{"formula": "AlY3S6", "sg": "Cmc21", "xc": "r2SCAN", "field gradient Vzz (Al) [×10²¹ V/m²]": -0.88, "field gradient's asymmetry (Al)": 0.81, "quadrupole coupling size (Al) [MHz]": 3.10, "highest NQR line (Al) [MHz]": 0.847}
{"formula": "VIn2MnCl6", "sg": "P-1", "xc": "r2SCAN+U", "nearest neighbours (V–Cl) [Å]": 2.50, "nearest neighbours (Mn–Cl) [Å]": 2.52, "nearest neighbours (In–Cl) [Å]": 3.24}
{"formula": "TaCr2BiO8", "sg": "Cmmm", "xc": "r2SCAN+U", "energy of formation [eV per atom]": -2.2}
{"formula": "Zn2TlK2F7", "sg": "I4/mmm", "xc": "r2SCAN", "electron mass (in the ab plane) [m_e]": 0.63, "electron mass (along c) [m_e]": 0.66}